1. LaRh₃Al₂ in P6/mmm, No. 191, on the lattice of LaAg3Al2: r2SCAN (remark: doubtful) N(E) within ~0.2 eV of EF 0.757 states/eV per atom
2. VZn₂ in P6/mmm, No. 191: v2-sregTM (remark: not the ground state; doubtful) N(E) within ~0.2 eV of EF 0.828 states/eV per atom, mean Fermi velocity ⟨vF⟩ 2.002 10⁵ m/s
3. SrAu4P2 in R-3m: LDA N(E) within ~0.2 eV of EF 0.195 states/eV per atom
4. TiRu₂Al₃ in P4/mmm, No. 123: HISS N(E) within ~0.2 eV of EF 0.352 states/eV per atom
5. V₅Pd in Cmmm, No. 65, at 4.5 GPa: r2SCAN N(E) within ~0.2 eV of EF 0.831 states/eV per atom
6. La₂Rh₃Ge in R3̄m, No. 166, -3% biaxial strain in the (0001) plane: LAK N(E) within ~0.2 eV of EF 0.491 states/eV per atom
7. InMg in P4/mmm: WC N(E) within ~0.2 eV of EF 0.396 states/eV per atom
8. HfFeNiSi2 in I-4m2, -0.8% uniaxial strain along [001]: MS-B86bl N(E) within ~0.2 eV of EF 0.465 states/eV per atom, ΔE vs. the undeformed cell 0.838 meV atom⁻¹, uniaxial stress σ (positive in tension) -2.284 GPa
9. B11 TiAu: LDA N(E) within ~0.2 eV of EF 0.528 states/eV per atom, mean Fermi velocity ⟨vF⟩ 4.222 10⁵ m/s
10. CaY3 in P-6m2: r2SCAN N(E) within ~0.2 eV of EF 1.690 states/eV per atom, mean Fermi velocity ⟨vF⟩ 1.432 10⁵ m/s, direction-averaged Drude plasma frequency 1.523 eV, basal-plane Drude plasma energy ħω_p 1.753 eV, c-axis Drude plasma frequency 0.903 eV, orientationally averaged ρλ figure of merit 38.48 10⁻¹⁶ Ω m²
11. dimanganese phosphide in P4/nmm, No. 129: r2SCAN (remark: not the ground state) N(E) within ~0.2 eV of EF 0.408 states/eV per atom, spin polarisation in the vicinity of the Fermi level -39.24 %, largest on-site spin moment 3.270 Bohr magnetons [experiment: Mn2P (hexagonal, P-62m): ordered moment 0.02 μB (for Mn, 4.2 K, Mn I site)]
12. WMoSn in I4/mmm, No. 139, +1% biaxial strain in the (001) plane, other dimensions held: optB88-vdW N(E) within ~0.2 eV of EF 0.361 states/eV per atom